| Crystal | Symmetry | System | Method | Remark | net spin within the atom's Voronoi cell [electrons] |
|---|---|---|---|---|---|
| zinc blende carborundum | - | silicon–carbon divacancy, 3C polytype, charge +1, spin 3/2, about C3v symmetry, nucleus: Si with 4 C at 1.85 to 1.89 Å, 1.85 Å from the atom with the most spin, mean of 3 alike | r2SCAN on HSE06 geometries | a state with opposed spins is lower; not HSE06's ground state | 0.006 |
| diamond cubic Si | Fd-3m | Ge on Si's site next to interstitial Cr, charge +1, spin 5/2, about C2v symmetry, nucleus: Si with 4 Si at 2.35 to 2.36 Å, 4.53 Å from the atom with the most spin, mean of 4 alike | DD-PBE0 on HSE06 geometries | - | 0.010 |
| β-Si3N4 | P63/m | C on N's site next to C on N's site, charge -1, spin 1/2, on the N site with 3 Si at a mean 1.73 Å and the N site with 3 Si at a mean 1.73 Å, about C3h symmetry, nucleus: Si with 4 N at 1.70 to 1.74 Å, 4.3 Å from the atom with the most spin, mean of 3 alike | PBEsol on HSE06 geometries | this charge is never the stable one | -0.001 |
| m-hafnium(IV) oxide | - | molybdenum interstitial defect, charge -3, spin 1/2, about C1 symmetry, nucleus: Hf with 7 O at 2.10 to 2.28 Å and 1 Mo at 2.55 Å, 2.55 Å from the atom with the most spin | DD-PBE0 on HSE06 geometries | this charge is never the stable one | 0.173 |